[r²SCAN on HSE06 geometries] 4H-SiC [P6_3mc], Si vacancy complexed with N on the C site, 4H polytype, charge -1, spin 1, on the hexagonal site of C and the quasi-cubic site of Si, about Cs symmetry, nucleus: Si with 4 C at 1.82 to 1.90 Å, 1.82 Å from the atom with the most spin, mean of 2 alike, the higher in isotropic coupling's size of 2 such (remark: the isotropic part lacks core polarization): isotropic hyperfine interaction with the ²⁹Si nucleus = 13.9 MHz, ²⁹Si anisotropic hyperfine parameter b (with A∥ = a + 2b) = -0.30 MHz
[DD-PBE0 on HSE06 geometries] diamond cubic Si [Fd-3m], Sn on Si's site next to interstitial C, charge +1, spin 1/2, about Cs symmetry, nucleus: Si with 1 C at 1.78 Å and 3 Si at 2.31 to 2.65 Å, 1.78 Å from the atom with the most spin (remark: sensitive to the k-mesh; rough, as it's sensitive to the k-mesh; the isotropic part lacks core polarization): isotropic hyperfine interaction with the ²⁹Si nucleus = 26.1 MHz, ²⁹Si anisotropic hyperfine parameter b (with A∥ = a + 2b) = -0.62 MHz